Calculated properties

| formula | system | theory | remark | E<sub>coads</sub> (both molecules before reaction, negative when bound) [eV] | ΔE<sub>rxn</sub> with reactants and products at infinite separation [eV] | reaction energy from separated reactants to separated products at the most favorable site found [eV] | reaction energy ΔE<sub>r</sub> (free reactants to adsorbed products, desorption excluded) [eV] |
|---|---|---|---|---|---|---|---|
| α-cristobalite SiO<sub>2</sub>(101) with 4.9 Si-H per nm² | etch step (*O)3SiH + HF(g) + H2O(g) → (*O)2SiHF + *OH + H2O(g) (HF breaking the Si-O back bond, with H2O as the proton's relay), 1.63 nm² supercell | HSE06-D3(BJ)//r2SCAN+rVV10 | not checked against measurements | -0.76 | 0.14 | -0.28 | -0.35 |